TiBr$_2$I in Amm2, neutral O$_\text{i}$, calculated in a cell of 32 atoms | HSE12s | calculated gap between filled and empty levels: 1.467 eV
chalcopyrite ZnSnSb$_2$, Hf$_\text{Zn}$, 1 of 8 replaced | r2SCAN+rVV10 | calculated gap between filled and empty levels: 0.000 eV
Li$_3$As in P6$_3$/mmc, neutral Li$_\text{i}$, calculated in a cell of 24 atoms | rev-vdW-DF2 | calculated gap between filled and empty levels: 0.000 eV
CrPd$_2$O$_6$, neutral Cr$_\text{Pd}$ in a sheet, calculated in a cell of 27 atoms | HSEsol | calculated gap between filled and empty levels: 1.550 eV | net spin moment of the cell: 8 μB | largest spin moment on one atom: 2.065 μB
TaIrZn$_2$ in I$\bar{4}$m2 | DFT-PBEsol | calculated gap between filled and empty levels: 0.097 eV
wolframite-type GaTaO$_4$, Re$_\text{Ta}$, 1 of 4 replaced | DFT-PBEsol | calculated gap between filled and empty levels: 0.220 eV
Sc$_3$ZnN in Imma | DFT-HSE06 | calculated gap between filled and empty levels: 0.000 eV
CsCl$_2$ in P$\bar{1}$, neutral V$_\text{Cl}$ (1-fold site), calculated in a cell of 30 atoms | HISS | calculated gap between filled and empty levels: 3.020 eV | net spin moment of the cell: 1 μB | largest spin moment on one atom: 0.478 μB
LiNbO3-type MgTiO3 in R3c, Cr substituting for Ti, 1 in 8 | DFT-HSE06 | calculated gap between filled and empty levels: 2.539 eV | net spin moment of the cell: 2 μB
LaSi$_2$TaO$_8$ in I$\bar{4}$, N$_\text{O}$ (site 2 of 2), 1 of 32 replaced | DFT-PBEsol | calculated gap between filled and empty levels: 0.695 eV
alpha-CuP$_2$O$_4$H$_4$ | SCAN0 | calculated gap between filled and empty levels: 6.083 eV | largest spin moment on one atom: 0.821 μB
Cd$_4$Hg$_2$Se$_3$Te$_3$ in Pm, neutral V$_\text{Hg}$ (site 2 of 2), calculated in a cell of 24 atoms | DFT (LDA) | calculated gap between filled and empty levels: 0.000 eV